First-principles data

Task: estimate the PET-OMat-S (machine-learned potential) result for Sc3Rh3Fe2CoCd3 (Imm2).
Answer: volume 16.5 Å³/atom